Calculated properties

| Compound | Space group | Functional | E_f [eV atom⁻¹] |
|---|---|---|---|
| HfZr₂Se₆ | P-3m1 | r2SCAN+rVV10 | -1.56 |
| Y₄CoIr | C2/c | r²SCAN | -0.38 |
| Pt₃Bi₂Sb₂ | P2₁/c | r²SCAN | -0.33 |
| Zr₅AlPb₂ | I4/mcm | r²SCAN | -0.44 |